{"compound": "LiNbO3-type LiTaO3", "system": "Mn replacing Ta (Mn_Ta)", "method": "r²SCAN", "remark": "this charge state isn't settled", "nearest-neighbour Mn–O distance, charge state +1 [angstrom]": 1.70, "displacement of Mn from the lattice site in charge state +1 [angstrom]": 0.07}
{"compound": "W-site Mn next to a Se-site O in an unsupported 2H-WSe2 monolayer", "method": "HSE", "remark": "such sites, shapes and spins missed their lab check", "nearest-neighbour Mn–O distance in charge state +1 [angstrom]": 2.00, "Bader charge of the Mn atom in charge state +1 [e]": 1.09, "nearest-neighbour O–Mn distance in charge state +1 [angstrom]": 2.00, "Bader charge of the O atom in charge state +1 [e]": -1.15, "nearest-neighbour Mn–O distance in charge state 0 [angstrom]": 2.33, "Bader charge of the Mn atom in charge state 0 [e]": 1.10}